formula  space group  system  method  remark  result
V₂AlC  P6₃/mmc  N bound to the C vacancy, N coordinated by 6 V, vacancy formation energy included, N referenced to N₂ gas and removed C to elemental C  r2SCAN+rVV10 on rescaled r2SCAN geometries  not checked against measurements  solution energy E_sol excluding zero-point energy -1.37 eV; zero-point-corrected dissolution energy (zero-point term from r²SCAN) -1.34 eV
α-cristobalite SiO₂(101) surface with 4.9 single silanol groups per nm²  -  O atom (in C4H11HfO2; bonded to C and Hf; one of 2 alike) of the adsorbed product of the step O-Hf(OEt)3* → O-HfH(OEt)2* + MeCH=O (earlier: Hf(OEt)4 monomer binds at O-H and loses OEt as EtOH), surface concentration Γ = 0.61 nm⁻²  r2SCAN ΔSCF on r2SCAN+rVV10 geometries  its lab check passed, but had no case like this; the product may have lower forms  EB(O 1s) (adsorbate-free surface E_vac = 0, calibrated to one experimental line) 536.83 eV; O 1s BE shift from the substrate signal -1.14 eV; initial-state term of ΔEB(O 1s) relative to the substrate line -0.65 eV; final-state component of the O 1s CLS (referenced to the substrate line) -0.49 eV
alpha-Al₂O₃  -  C_O-La_Al, most stable configuration of each charge state  DD-r2SCAN  the supercell may bias an open shell's anisotropy; not checked against measurements  lowest eigenvalue of the elastic dipole tensor in charge state -1, with the Fermi level at the VBM (positive for lattice expansion) 24.5 eV; intermediate principal component of the defect elastic dipole in charge state -1, Fermi energy at the valence-band maximum, positive for a defect that expands the host 50.3 eV; P1 in the -1 charge state for EF = Ev (elastic dipole principal values ordered P1 ≥ P2 ≥ P3, positive for dilatation of the crystal) 55.0 eV
Ta₂N  P3̄m1  freestanding 1.78 nm (101̄0) film, 20 atomic planes, both surfaces truncated at the Ta plane 0.89 Å above the next Ta plane  r2SCAN  magnetic here, unlike the bulk, perhaps spuriously  separation of atomic planes 1 and 2 from the top after relaxation 0.788 Å; separation of atomic planes 2 and 3 from the top after relaxation 0.858 Å; separation of atomic planes 3 and 4 from the top after relaxation 0.900 Å
F substituting for Cu at the Σ5 (310)[001] symmetric tilt grain boundary in fcc Cu  -  one F atom per 0.20 nm² of boundary, pulled along its normal at 0 K with the lateral lattice held, 40-site bicrystal 3.6 Å across at its narrowest with boundaries 12 Å apart, strain counted from the clean bicrystal's length, tension positive  PBEsol  not fully relaxed  normal stress σn (ε = 12.75%) 9.2 GPa; normal stress σn (ε = 13.5%) 9.0 GPa; normal stress σn (ε = 15%) 9.0 GPa; normal stress σn (ε = 18%) 9.2 GPa; normal stress σn (ε = 21%) 9.5 GPa
HfSiO₄  I4₁/amd  P_Si-Ti_Hf, charge 0, spin 1/2, about C2v symmetry, nucleus: Ti with 8 O at 2.08 to 2.63 Å, part of the defect and with the most spin  PBEsol on HSE06 geometries  not checked against measurements  ⁴⁷Ti quadrupolar coupling constant -42.4 MHz
gas-phase silylation Mo(CH2CHCH2)Cp(CO)2 + Si2H6 → Mo(SiH3)Cp(CO)2 + SiH3CH2CHCH2  -  -  ωB97X-D3(BJ)  an atom bridges the metal and another atom in the product  Mo-Si distance (new bond, first product) 2.31 Å; Mayer bond order between the newly bonded Mo and Si atoms in the first product 1.09; net atomic charge of Mo in the first product by Hirshfeld partitioning 0.25 e
MoC  P6̄m2  Mn in solid solution, chemical potentials bounded by the elemental phases or spontaneous vacancy formation, competing compounds not considered  PBEsol on r2SCAN geometries  not checked against measurements  Q_int (equilibrium, Mo-rich, from the most stable site) 6.21 eV; Q_int (equilibrium, C-rich, from the most stable site) 6.66 eV
BN  F4̄3m  Alᵢ, q = +1  r2SCAN  -  Al–N distance to the 3 nearest N neighbors 1.76 Å; harmonic aluminum–nitrogen stretch constant for the 3 closest nitrogen atoms 21.3 eV/Å²; 4th shortest Al–N interatomic distance 1.79 Å; Al–N stretching force constant for the 4th nearest N atom 17.8 eV/Å²
Ga₂O₃ glass  -  one triplet O2 molecule, single-cell bottleneck, center-to-nearest-atom distance 2 Å in the pristine glass, closest approach 2.14 Å between O and Ga  r2SCAN+rVV10  not checked against measurements; a learned potential made the glass; bonds of the glass change; the search can miss sites where the gas takes an electron or reacts; the gas only turns or shifts at the saddle; a lower path may be missing  overall permeation barrier along the optimal minimum-energy path (MEP) through the glass, referenced to the isolated gas species 3.63 eV; ETS − E_min for diffusion (TS: highest point of the easiest path through the glass, min: lowest-energy site) 3.06 eV; ΔZPE (permeation barrier) 0.06 eV
amorphous Ga-Zn-O with Ga:Zn = 5:1  -  O atom (bonded to 3 Ga at 1.84 to 1.95 Å), quenched, defect-free, sample ID 5  r2SCAN with semicore states  such values missed their lab check; a learned potential made the glass  ¹⁷O quadrupole coupling constant (C_Q) 6.07 MHz
amorphous In-Ga-Zn-O (In:Ga:Zn = 4:1:1)  -  O atom (bonded to 3 In; 2.64 Å from the defect) at interstitial H (charge +1; as a hydroxyl; nearest metals In at 2.4 Å, In at 2.6 Å, In at 2.7 Å, Ga at 2.8 Å and Ga at 2.8 Å)  LAK on r2SCAN geometries  such values missed their lab check; a learned potential made the glass; includes a lasting rearrangement of the glass  ¹⁷O quadrupole coupling constant (C_Q) 4.68 MHz
reactant complex (RC) for the abstraction Ga(C₂H₅)₃(g) + CH₃(g) → Ga(CH₃CH)(C₂H₅)₂(g) + CH₄(g)  -  spin multiplicity 2  PBE0-D3(BJ)//ωB97X-D3(BJ)  not checked against measurements  enthalpy change from the free reactants at 298 K -22.3 kJ/mol
atomic H adsorbed on Al-terminated RuAl(100) precovered with 1.9 chd per nm²  -  1.61 nm² cell, chd: 1,3-cyclohexadiene  rev-vdW-DF2  the program warned about an electronic state  shortest interfacial H–Ru bond, adsorbate H to surface Ru 1.67 Å
bare Rh(111) surface  -  ordered monolayer of the thiol C12H10S (R-SH → RS* + ½ H2, R = biphenyl-4-yl), molecular coverage 4.6 nm⁻², 2 per periodic cell  r2SCAN+rVV10 on rev-vdW-DF2 geometries  not checked against measurements  average reaction energy per adsorbate (uncoated surface and gas as reference, negative = favourable) -2.62 eV; surface work function prior to functionalisation 5.25 eV
4H-SiC  P6₃mc  F_C-Mg_Si, 4H polytype, charge 0, spin 1/2, on the hexagonal site of C and the quasi-cubic site of Si, about C1 symmetry, nucleus: C with 4 Si at 1.85 to 1.90 Å, 1.85 Å from the atom with the most spin  HSE06  this charge is never the stable one  smallest-magnitude principal component of the carbon-13 HFC tensor 8.65 MHz; ¹³C hyperfine tensor eigenvalue with the second-largest absolute value 8.83 MHz; A(¹³C) principal value (largest in magnitude) 23.0 MHz; core spin-polarisation contribution to the ¹³C Fermi contact term -3.78 MHz
MoO₂Cl₂ on Si-terminated Mo₃Si(110) with 11.8 O atoms per nm² preadsorbed  -  cell cross-section 1.35 nm^2  rev-vdW-DF2  the surface itself rearranges; the layer rearranges into a higher form than its reference, and a lower one may exist; it may split as it lands; the layer has a lower arrangement that the search missed  shortest interfacial Mo–Si bond, adsorbate Mo to surface Si 2.42 Å; shortest Mo(adsorbate)–Mo(surface) bond length 2.93 Å; shortest interfacial Cl–Si bond, adsorbate Cl to surface Si 2.17 Å; shortest interfacial O–Si bond, adsorbate O to surface Si 1.67 Å; shortest interfacial O–Mo bond, adsorbate O to surface Mo 2.16 Å; longest molybdenum-chlorine bond length in the adsorbate 2.62 Å
Pt₂Si  I4/mmm  freestanding 3.08 nm (001) film, conduction along [010] at 300 K, decomposed by atomic-sphere projection, 21 layers of atoms, each face ending in silicon  r2SCAN  -  relative contribution of atomic layer 7 from the top (silicon) to the ballistic conductance 0.9 %; relative contribution of atomic layer 8 from the top (platinum) to the ballistic conductance 9.3 %; relative contribution of atomic layer 9 from the top (silicon) to the ballistic conductance 1.0 %; relative contribution of atomic layer 10 from the top (platinum) to the ballistic conductance 9.0 %; relative contribution of atomic layer 11 from the top (silicon) to the ballistic conductance 0.9 %
sinoite (Si₂N₂O)  -  P_Si-P_Si, charge -2, C1 symmetry, local vibrational mode: the highest of 2, mainly a stretch of N-P  PBEsol at r2SCAN's lattice  its lab check passed, but had no case like this  harmonic wavenumber 1291 1/cm
Fe_i in amorphous Si₃N₄  -  cell average, taking the minimum-energy configuration from each cell  PBEsol on r2SCAN geometries  not checked against measurements; a learned potential made the glass; the guest binds to a flaw of the glass in some cells; this method may prefer other sites; charge or spin leaves the guest in some cells  transition level ε(0/−) measured from the VBM 1.78 eV
gaseous BF2Br  -  name: bromodifluoroborane  G0W0@ωB97X-D3(BJ)//ωB97X-D3(BJ)  -  ionisation energy of occupied level 1, counted from the highest, degenerate levels grouped 11.8 eV; ionisation energy of occupied level 2, counted from the highest, degenerate levels grouped 12.0 eV; ionisation energy of occupied level 3, counted from the highest, degenerate levels grouped 14.3 eV; ionisation energy of occupied level 4, counted from the highest, degenerate levels grouped 16.4 eV; ionisation energy of occupied level 5, counted from the highest, degenerate levels grouped 18.2 eV; ionisation energy of occupied level 6, counted from the highest, degenerate levels grouped 18.2 eV
clean W(110) surface  -  C atom (bonded to H and 2 C, and to 2 W of the surface) of intact adsorbed tricarbonyl(1,3-cyclohexadiene)ruthenium, surface concentration Γ = 0.88 nm⁻²  PBEsol ΔSCF on r2SCAN+rVV10 geometries  not checked against measurements; partly dissociated, with a bond stretched by over 18%  core-level C 1s binding-energy shift (relative to C bonded to H, 2 C and Ru in gaseous Ru(chd)(CO)3, 1.41, 1.43 and 2.19 Å from its heavy neighbours, after adding the adsorbate-free surface's work function) -1.48 eV
CH₃CH₂CH₃(a) → CH₃CH₂CH₂(a) + H(a) on Ti₅Si₃(0001)-Si/Ti  -  -  rev-vdW-DF2  the program warned about an electronic state  C-H bond length in the transition state (breaking bond) 1.46 Å; imaginary frequency of the transition state (magnitude, rigid slab) 891 1/cm; net Bader charge of the adsorbate at the transition state -0.60 e; zero-point energy contribution to the forward activation barrier -0.14 eV
Cu diffusion along the symmetric tilt grain boundary of hcp Ru with boundary plane (112̄2) and tilt axis [11̄00]  -  -  RPBE  the same calculation in r2SCAN missed its lab check  Em of the substitutional Cu–Ru vacancy pair along [11̄00] 1.77 eV; Em of the substitutional Cu–Ru vacancy pair along [112̄3̄] 1.23 eV
an As vacancy near the interface of Al2O3 on Ga-terminated GaAs(001)  -  7.6 Å into the GaAs from interface 1, the upper cation-terminated (001) face of GaAs against Al2O3, at a site bonded to 4 Ga  HSE06  one site in one model; the defect moves or rebonds away from this site; not converged with the cell's size; this method missed its lab check  ε(-1/-3) − E_VBM, GaAs 0.98 eV; conduction band minimum of GaAs minus the (-1/-3) charge transition level 0.27 eV; trap energy ET − EV for the -1/-3 transition, with respect to the a-Al₂O₃ valence band 3.71 eV; (-1/-3) charge transition level below the CBM of amorphous Al₂O₃ 1.73 eV
Mo₃Al  Pm3̄n  vanadium incorporated on the Mo sublattice  r2SCAN  -  Bader charge on V 0.69 e; V site moment, m(V) 0 μ_B; relaxation volume -2.1 Å3; shortest vanadium-molybdenum distance 2.44 Å; shortest vanadium-aluminum distance 2.74 Å
a shorted capacitor of wurtzite Al0.75Y0.25N (0001) between Co(0001) electrodes  -  8 cation planes thick, ordered alloy with zigzag chains of the rarer cation, hcp Co strained to fit the film, abrupt single-domain model  PBEsol on r2SCAN+rVV10 geometries  not checked against measurements  out-of-plane electric field in the film (negative when opposite to the polarization) 1.4 MV/cm
Ir(111)-(2×2)-O (fcc hollow, 1/4 ML)  -  gain peak (mostly the O-H stretch of weakly hydrogen-bonded OH bonded to two Ir) in the infrared difference spectrum (after less before, reacting groups only, field normal to the surface, 20 cm-1 line width) of the step Ru(EtCp)2 → C14H17Ru* + H* (Ru(EtCp)2 dissociates at a C-H bond of an ethyl's CH3), supercell cross-section 1.0 nm²  r2SCAN+rVV10  not checked against measurements; the product may have lower forms  IR intensity gained per cell (single-line equivalent at equal height) 7.9 km/mol
amorphous In-Ga-O with In:Ga = 1:1  -  O atom (bonded to 1 In and 2 Ga; 3.84 Å from the defect) at an O vacancy holding one H (charge -1; as H on metal; the missing O was bonded to 2 In and 1 Ga; nearest metals Ga at 1.9 Å, In at 2.3 Å, In at 2.5 Å, In at 3.6 Å and Ga at 3.7 Å)  HSE06 on r2SCAN geometries  such values missed their lab check; a learned potential made the glass; it may ionize in a larger cell; metals trap two of the electrons, and in HSE06 such forms are almost never as stable as charge +1  ¹⁷O quadrupole coupling constant (C_Q) 4.75 MHz
amorphous In-Ga-Zn-O (In:Ga:Zn = 1:4:1)  -  Ga atom (bonded to 4 O; 2.56 Å from the defect) at an O vacancy (charge +2; the missing O was bonded to 2 Ga and 1 Zn; nearest metals Ga at 2.0 Å, Ga at 2.3 Å, Ga at 2.6 Å, Zn at 2.7 Å and In at 3.4 Å)  r2SCAN  such values missed their lab check; a learned potential made the glass; includes a lasting rearrangement of the glass  C_Q(⁷¹Ga) -21.6 MHz; EFG asymmetry parameter η 0.73
free-standing 2H-WS₂ monolayer containing Si_W beside V_S  -  -  r2SCAN+rVV10  -  charge state with the lowest formation energy at midgap EF 0.00 e
amorphous In-Ga-Zn oxide (In:Ga:Zn = 1:3:6)  -  Zn atom (bonded to 4 O at 1.94 to 2.04 Å) (the higher in coupling of 2 such), defect-free, quenched sample 6  LAK on r2SCAN geometries  such values missed their lab check; a learned potential made the glass  ⁶⁷Zn quadrupole coupling C_Q (eQV_zz/h) 18.1 MHz